First-principles data

DFT-PBEsol gives the Sn₃Te(1 1 0) surface in P4/mmm, no. 123 (12.3 Å slab) an electron work function of 4.01 eV.

MACE-MPA-0 (machine-learned potential) predicts that ordered HfSe₁.₅Te₀.₅ in Pm, no. 6 (remark: doubtful: it includes the strain energy of another functional's geometry) has a ΔEf of -1.22 eV atom⁻¹.

DFT-HSE06 predicts that a cobalt-for-aluminum substitution (CoAl) in chalcopyrite AgAlSe₂ in I4̄2d, no. 122 (6.25% Co-doped) has a calculated HOMO-LUMO gap of 1.396 eV, a net spin magnetic moment per cell of 4 Bohr magnetons and a largest atomic spin magnetic moment of 2.722 Bohr magnetons.

DFT-HSE06 gives a gallium-for-zinc substitution (GaZn) (12-fold site) in Mg₇YZn₅ in C2, no. 5 (substituted fraction x = 1/10) (remark: doubtful) a substitution energy of -0.15 eV.

DFT-HSE06 gives a neutral carbon vacancy defect (VC) (3-fold site) in PbC₄O₄ in I4₁/amd, no. 141 (simulation box of 36 atoms) a calculated widest DOS gap near the Fermi level EF of 2.982 eV, a calculated HOMO-LUMO gap of 2.982 eV, a net spin magnetic moment per cell of 2 Bohr magnetons and a largest atomic spin magnetic moment of 0.695 Bohr magnetons.

DFT-PBEsol predicts that the ordered In₀.₄Al₀.₆P(112̄0) surface in R3m, no. 160 (6.0 Å slab) has an E_vac − E_CBM of 5.00 eV.

DFT-r2SCAN predicts that a neutral Sb vacancy (next to 10 Ti) in Ti10AuSb5 in C2 (32-atom cell, from the pure elements) has an energy of formation of 4.23 eV.

DFT-r2SCAN gives the YCr₆Ge₆(101̄1) surface in P6/mmm, no. 191 (3.9 Å slab) an electron work function of 4.71 eV.

r²SCAN+SOC predicts that the (110) surface of Ag2Cu7 in I4/mmm (5.8 Å film) has an electron work function of 4.58 eV.

DFT-PBEsol gives a neutral nickel vacancy defect (VNi) in Fe₄CoPd₂Ni in P4/mmm, no. 123 (32-atom supercell, referenced to the pure elements) an energy of formation of 2.04 eV.

DFT-r2SCAN predicts that the ordered Hf₀.₂₅Zr₀.₇₅N(1 1 0) surface in P4/mmm, no. 123 (9.1 Å slab) has a nearest-neighbor distance averaged over all atoms of 2.205 Å, a slab thickness d between the centres of the outermost atoms of 7.047 Å and a minimum nearest-neighbour distance of 2.099 Å.

DFT-HSE06 predicts that the BaSrIn(1 1 0) surface in F4̄3m, no. 216 (8.6 Å slab) has a calculated band gap of 0.00 eV.

HSEsol gives the RbMgMnCl₆(1 0 0) surface in C2, no. 5 (6.5 Å slab) a largest atomic spin magnetic moment of 3.768 Bohr magnetons.

MS0 gives the Ca₂PdAu(0 1 0) surface in P2₁/m, no. 11 (6.7 Å slab) an electron work function of 3.17 eV.

DFT-r2SCAN predicts that Ba2TlPCl2 in P-6m2 has a calculated widest DOS gap near the Fermi level EF of 0.786 eV and a calculated HOMO-LUMO gap of 0.786 eV.

DFT-HSE06 predicts that the (11-20) surface of BaLaTe2 in R-3m (4.6 Å film) (remark: doubtful: it includes the strain energy of another functional's geometry) has an E_surf of 0.56 J/m^2.